{"formula": "reaction Ru(cod)(CO)3(g) + 8 NH3(g) → Ru(s) + 8 HCN(g) + 3 CO(g) + 14 H2(g)", "case": "cod: 1,5-cyclooctadiene", "xc": "r2SCAN+rVV10//rev-vdW-DF2", "remark": "this method missed its lab check, putting depositions too far uphill", "ZPE-uncorrected reaction energy (electronic energies only) [eV]": 22.24, "ΔrG at 200 °C, pi = 1 bar for every gas [eV]": 8.29, "ΔrG at 300 °C, pi = 1 bar for every gas [eV]": 6.10, "ΔrG at 400 °C, pi = 1 bar for every gas [eV]": 3.87}
{"formula": "the reaction RhF6(g) + 3 HCOOH(g) → Rh(s) + 3 CO2(g) + 6 HF(g)", "xc": "RPBE//rev-vdW-DF2", "remark": "this method missed its lab check, putting depositions too far uphill", "ZPE-uncorrected reaction energy (electronic energies only) [eV]": -7.70, "ΔrG at 200 °C, pi = 1 bar for every gas [eV]": -11.04, "ΔrG at 300 °C, pi = 1 bar for every gas [eV]": -11.70, "ΔrG at 400 °C, pi = 1 bar for every gas [eV]": -12.36}
{"formula": "the reaction Mo(N(CH3)2)4(g) + 4 HI(g) → Mo(s) + 2 CH3NCH2(g) + 4 CH3I(g) + 2 NH3(g)", "xc": "RPBE//rev-vdW-DF2", "remark": "this method missed its lab check, putting depositions too far uphill", "ZPE-uncorrected reaction energy (electronic energies only) [eV]": -1.36, "ΔrG at 200 °C, pi = 1 bar for every gas [eV]": -3.65, "ΔrG at 300 °C, pi = 1 bar for every gas [eV]": -4.15, "ΔrG at 400 °C, pi = 1 bar for every gas [eV]": -4.64}
{"formula": "reaction Ir(C2H4)2(acac)(g) + 3 (CH3)2NNH2(g) → Ir(s) + 3 CH3NCH2(g) + 2 C2H4(g) + 3 HCN(g) + 2 CO(g) + 13/2 H2(g)", "case": "acac: acetylacetonate", "xc": "RPBE//rev-vdW-DF2", "remark": "this method missed its lab check, putting depositions too far uphill", "ZPE-uncorrected reaction energy (electronic energies only) [eV]": 6.44, "ΔrG at 200 °C, pi = 1 bar for every gas [eV]": -4.30, "ΔrG at 300 °C, pi = 1 bar for every gas [eV]": -6.12, "ΔrG at 400 °C, pi = 1 bar for every gas [eV]": -7.95}